Simulation summary

Task: estimate the optB88-vdW//r²SCAN+rVV10 result for the reaction O-H* + CCTBA → O-Co2(CO)6(C6H10·H)* (CCTBA = dicobalt hexacarbonyl tert-butylacetylene) on amorphous SiO2 with 4.1 OH/nm² (1.45 nm² cell) (remark: not checked against measurements; one patch of a glass that a learned potential made; the reference surface relaxed to a lower form; the slab has a lower form).
Answer: energy change of reaction from isolated reactants to adsorbed products -0.70 eV

Q: What does a mean-field microkinetic model on rev-vdW-DF2 (worse than guessing on published processes) give for thermal ALD of ruthenium on the (0001) surface of ruthenium with a (MeCp)2Ru half-cycle followed by the N2H4 half-cycle (doses: 10 Pa for 2 s then 100 Pa for 10 s, with 5 s purges) (remark: this model missed its lab check; the model has no sink for the precursor's carbon, so any that stays limits growth; no growth of Ru, with solid C favoured; that may be false, as this functional puts deposition too far uphill)?
A: The net growth per cycle (GPC) of Ru at 100 °C is 0.00 atoms/nm², the net growth per cycle (GPC) of Ru at 200 °C is 0.00 atoms/nm² and the net growth per cycle (GPC) of Ru at 300 °C is 0.00 atoms/nm².

Task: estimate the r²SCAN result for a C–H defect pair (C_i–H_i) in carbon in Fd-3m (charge +1, Cs symmetry, local vibrational mode: the 2nd highest of 6 found about its light atoms).
Answer: Δω_harm (H→D at the defect) -24.3 cm^-1, harmonic isotopic frequency ratio ω_H/ω_D (D substituted for the H atom of the defect) 1.013, ¹²C→¹³C isotope shift of the harmonic frequency for the defect's C atom -11.7 cm^-1 and ¹²C→¹³C isotope shift of the harmonic frequency for one C atom 1.30 Å from the defect's C -18.6 cm^-1

Q: What does HSE06 + one-dimensional multiphonon theory give for Rh on Ga's site in InGaZnO4 in P2/m (with its cations ordered, net spin 0 μB at charge +2 and 1 μB at charge +1) (remark: such values missed their lab check badly, and real capture can be far faster)?
A: The hole capture cross section by direct multiphonon emission at room temperature for the defect in charge state +1 is 3e-19 cm², the hole capture cross section by direct multiphonon emission at 150 K for the defect in charge state +1 is 2.1e-20 cm², the hole capture cross section by direct multiphonon emission at 450 K for the defect in charge state +1 is 1e-18 cm², the hole capture coefficient C_p at room temperature by direct multiphonon capture, initial charge state +1 is 2.4e-12 cm³/s and the E_a of the hole-capture cross-section σ_p(T) around 300 K (initial charge state q = +1) is 0.09 eV.

Task: estimate the ωB97X-D3(BJ) result for the gas-phase reaction Si(CH3)3(OCH3) + Si(OCH3)(OSiH3)3 → Si(CH3)3(OSi(OSiH3)3) + CH3OCH3 (second reactant: a molecular model of a methoxy group; surface modeled: silica).
Answer: activation entropy at 298 K and 1 bar relative to the separated reactants on the singlet surface -226.9 J/(mol K) and zero-point energy correction to the activation enthalpy from separated reactants (singlet pathway) 2.9 kJ/mol

Q: What does r²SCAN + Landauer transport give for the MnP-type NiSi(010) / N (12.3 atoms/nm²) / MnP-type NiSi(010) stack (listed from the bottom up, close-packed rows parallel) (remark: this method missed its lab check on sharp joins of pure metals; an idealized interface; a lower structure may exist)?
A: The resistance–area product (RA) is 5.13 fΩ m², the R̄ is 74.1 % and the conductance per area from the Landauer formula is 0.1444 ×10¹⁵ S/m².

Q: What does r²SCAN on r²SCAN+rVV10 geometries give for a Hf atom (in Cl3Hf; bonded to 3 Cl, and to 2 O of the surface) of the adsorbed product of the step O-H* + HfCl4 → O-HfCl3* + HCl on AlN (10-10) face with all top aluminum sites singly occupied by OH and all top nitrogen sites singly occupied by hydrogen (coverage 1.08 per nm²) (remark: the surface is metastable, as it has a lower form; the product may have lower forms)?
A: The Hf Bader charge (ground state) is 2.45 e, the Bader charge of Hf with the core hole (hole charge included) is 2.52 e and the increase in the adsorbate's Bader electron population with the core hole (an overestimate of the charge transfer) is 0.33.

Q: What does RPBE give for Cl-doped Σ13 (510)[001] symmetric tilt grain boundary in fcc Cu (one solute atom per 0.98 nm²) (remark: the same calculation in r2SCAN missed its lab check)?
A: The segregation energy at the preferred site with respect to the substitutional position in bulk Cu (negative = exothermic) is -1.19 eV.

Task: estimate the optB88-vdW//rev-vdW-DF2 result for an adlayer of atomic F on N/Ti-terminated TiN(100) (1.07 nm² cell) (remark: not checked against measurements).
Answer: average formation energy per adsorbate with respect to F2 gas, 0.9 adsorbates/nm² -4.45 eV, average formation energy per adsorbate with respect to F2 gas, 3.7 adsorbates/nm² -4.36 eV, average formation energy per adsorbate with respect to F2 gas, 5.6 adsorbates/nm² -4.29 eV, average formation energy per adsorbate with respect to F2 gas, 7.5 adsorbates/nm² -4.20 eV, average formation energy per adsorbate with respect to F2 gas, 9.3 adsorbates/nm² -4.14 eV and average formation energy per adsorbate with respect to F2 gas, 11.2 adsorbates/nm² -4.11 eV

Q: What does r²SCAN ΔSCF give for a C–Sn defect pair (CO–SnHf) in monoclinic hafnium oxide in P21/c (charge -2, on the O site with 4 Hf at 2.14 to 2.25 Å, atom: C with 1 Sn at 2.05 Å, 3 Hf at 2.16 to 2.18 Å and 1 O at 2.62 Å, part of the defect) (remark: such values missed their lab check)?
A: The C 1s binding energy minus that of interstitial carbon in charge state +4 is -11.83 eV, the initial-state term of ΔE_B(C 1s) (reference: interstitial C, defect charge +4) is -10.28 eV and the final-state component of the C 1s CLS (vs. C_i with q = +4) is -1.55 eV.

Q: What does HSE06 on r²SCAN geometries give for an O atom (bonded to 2 Ga and 1 Zn; 2.14 Å from the defect) at an O vacancy (charge +2; the missing O was bonded to 3 Ga; nearest metals Ga at 2.3 Å, Ga at 2.3 Å, Ga at 2.6 Å, Ga at 2.8 Å and Ga at 3.5 Å) in amorphous Ga-Zn oxide (Ga:Zn = 5:1) (remark: such values missed their lab check; a learned potential made the glass)?
A: The ¹⁷O QCC (C_Q) is 5.00 MHz.

Q: What does r²SCAN ΔSCF on r²SCAN+rVV10 geometries give for a Cl atom (bonded to Si of the surface; one of 2 alike) of reacted Cl2 (split into 2 × Cl (on Si)) on clean Si(100)-p(2×2) surface with asymmetric dimers (coverage 0.85 per nm²) (remark: not checked against measurements; other products may be lower)?
A: The Cl 2p3/2 binding energy shift relative to Cl bonded to Cl in gas-phase Cl2 is -3.95 eV, the initial-state (IS) contribution to the Cl 2p3/2 core-electron binding energy (CEBE) shift from Cl bound to another Cl atom in gaseous Cl2 is -1.39 eV and the final-state effect on the chlorine 2p3/2 core-level shift from chlorine bonded to another Cl atom in an isolated Cl2 molecule is -2.56 eV.

Q: What does rev-vdW-DF2 give for a 5-layer stack of WS2 in AbA BcB CaC BcB AbA stacking (sites lettered from the bottom, anions in capitals) (remark: not checked against measurements)?
A: The absolute VBM position (referenced to the vacuum above) is -5.273 eV and the conduction band minimum relative to the top vacuum level is -4.199 eV.

Task: estimate the ωB97M-V//PBE0-D3(BJ) result for the gas-phase reaction SiH3(hfac) → SiH3 + hfac (hfac: hexafluoroacetylacetonato) (remark: not checked against measurements).
Answer: bond dissociation energy at 298 K (as an enthalpy) 408.9 kJ/mol, reaction Gibbs energy, Δ_rG, at T = 298 K and p = 1 bar 355 kJ/mol, reaction Gibbs energy, Δ_rG, at T = 500 K and p = 1 bar 317 kJ/mol and reaction Gibbs energy, Δ_rG, at T = 700 K and p = 1 bar 280 kJ/mol

Task: estimate the rev-vdW-DF2 result for an ordered monolayer of the amine C6H7N (R-NH2 → RNH2*, R = phenyl) on clean anatase TiO2(101) surface (5.17 molecules per nm², 2 per cell) (remark: this kind of calculation missed its lab check).
Answer: monolayer thickness (top atom of the uncoated surface to top atom of the molecules, excluding H) 5.1 Å

Task: estimate the transition-state theory on r²SCAN+rVV10 (no better than guessing on published processes) result for the initial uptake of (2,4-dimethylpentadienyl)(ethylcyclopentadienyl)ruthenium with no inhibitor on Ru(0001) (clean) vs. a-HfO2 (6.7 OH nm⁻²) (precursor at 10 Pa) (remark: this method missed its lab check on sticking probabilities; first steps on ideal surfaces, not a film's selectivity; one patch of a glass that a learned potential made; the limits are for a further step that takes 1 s or no time; this approach missed its lab check on selectivity; uptake on Ru(0001) may be too high).
Answer: lower limit of log10 of the uptake-rate ratio Ru(0001)/HfO2 at 150 °C 0.0 and upper end of the range of log10(rate on Ru(0001) / rate on HfO2) for uptake at 150 °C 6.3

Q: What does PBEsol (partly with r²SCAN force constants) + T-matrix and Boltzmann transport give for Er on C's site in 3C-SiC in F-43m (charge +3, Er relaxed off the site, like an interstitial beside a vacancy, no free-carrier scattering, 1e20 defects/cm³) (remark: the same calculation in r2SCAN missed its lab check on dopants that give free carriers; the defect's scattering is probably a little low; from a small supercell, whose images affect the defect strongly)?
A: The ⟨τ_ph-def⁻¹⟩ at 2 THz (IFC perturbation only) is 0.63 ns⁻¹, the ⟨τ_ph-def⁻¹⟩ at 3 THz (IFC perturbation only) is 6.9 ns⁻¹, the ⟨τ_ph-def⁻¹⟩ at 4 THz (IFC perturbation only) is 210 ns⁻¹, the ⟨τ_ph-def⁻¹⟩ at 6 THz (IFC perturbation only) is 170 ns⁻¹, the ⟨τ_ph-def⁻¹⟩ at 8 THz (IFC perturbation only) is 200 ns⁻¹ and the ⟨τ_ph-def⁻¹⟩ at 12 THz (IFC perturbation only) is 190 ns⁻¹.

Q: What does PBEsol give for F on As's site in zinc-blende AlAs in F-43m (charge +2, F relaxed off the site)?
A: The interatomic distance from F to each of its 2 nearest Al among the neighbours of F and of its original site is 1.91 Å, the k_stretch(F–Al) for the 2 nearest Al neighbouring F or its starting site is 2.5 eV/Å², the d(F–Al) for the 3rd–4th closest Al atoms among the neighbours of F and of its original site is 3.67 Å and the F–Al bond-stretching force constant (3rd to 4th closest Al atoms among the neighbours of F and of its original site) is -0.2 eV/Å².

Q: What does HSE06-D3//r²SCAN+rVV10 give for the SOCl2 adsorption complex on Si0.5Ge0.5(100)-(2x1) at an hydrogen coverage of one atom per dimer atom (coverage 0.82 per nm², intact) (remark: not checked against measurements; one random arrangement of the alloy; at best metastable, as a reacted form is lower in r2SCAN+rVV10)?
A: The ΔE_ads (negative means binding) is -0.45 eV.